Simulation summary

PBE run on L12 TiZn3 (Pm-3m) finished: N(E) within ~0.2 eV of EF = 0.806 states/eV per atom, mean Fermi velocity ⟨vF⟩ = 3.559 10⁵ m/s
PBEsol run on Ba2VNbO6 (P4/mmm), +0.75% uniaxial strain along [001] finished: N(E) within ~0.2 eV of EF = 0.286 states/eV per atom, DOS spin polarization near EF = 38.44 %, strain energy Es = 0.476 meV atom⁻¹, uniaxial tensile stress (negative in compression) = 1.823 GPa
PBEsol run on WMn2Sn (Fm-3m), +3.6% biaxial strain in the (001) plane (remark: doubtful) finished: N(E) within ~0.2 eV of EF = 0.401 states/eV per atom
PBE run on Co3Ni3Cd2C2 (Pmmm) finished: N(E) within ~0.2 eV of EF = 0.665 states/eV per atom